Crystal	Symmetry	System	Functional	Lowest optical phonon at the zone centre (negative if imaginary) [cm⁻¹]
GaGeP	P3m1, no. 156	sheared by +4.5% between the [0001] and [11-20] axes	DFT (r2SCAN)	65.33
PtSSe	P3m1, no. 156	at 4 GPa	rVV10	34.53